First-principles data

Calculations on V4MoCr5 (space group No. 123) with r2SCAN meta-GGA yield a ΔE_f of 0.04 eV/atom.
Calculations on Na2CuSiS4 (space group I-4) with r2SCAN meta-GGA yield a V_zz at the S nucleus of 10.4 ×10²¹ V/m², an EFG asymmetry parameter η at the S site of 0.55, a S quadrupolar coupling magnitude of 17.5 MHz and a S NQR frequency ν_NQR (highest line) of 9.16 MHz.